WMoCo6 (P-6m2), +0.5% (0001) biaxial strain by RPBE → calculated VBM–CBM gap 0.0 eV
ScAl3N4 (Pm-3m) by PBE0 → calculated VBM–CBM gap 4.2 eV
CsAlSeTe (Fmmm) by HSE06@PBE → calculated VBM–CBM gap 2.9 eV
Mo2STe3 (P3m1), -1% (0001) biaxial strain by HSE06 → calculated VBM–CBM gap 0.8 eV